Calculated properties

| compound | space group | theory | density [g/cm³] | mean distance to the nearest neighbour [Å] | lattice constant a [Å] | lattice constant c [Å] | mean distance from the Mo site to its 6 nearest neighbours [Å] |
|---|---|---|---|---|---|---|---|
| Zr₃MoSe₆ | R3̄, no. 148 | DFT (r2SCAN) | 6.184 | 2.650 | 6.503 | 18.55 | 2.621 |